[r²SCAN] amorphous InGaZnO4, O atom (bonded to 1 In, 1 Ga and 1 Zn; to 2 In, 1 Ga and 1 Zn without the defect; 3.12 Å from the defect) at an O vacancy (charge 0; the missing O was bonded to 2 In, 1 Ga and 1 Zn; nearest metals In at 1.9 Å, Zn at 2.0 Å, Ga at 2.0 Å, In at 2.1 Å and Zn at 3.3 Å) (remark: such values missed their lab check; a learned potential made the glass): ¹⁷O quadrupole coupling constant (C_Q) = 4.65 MHz, asymmetry parameter η of the electric field gradient tensor = 0.52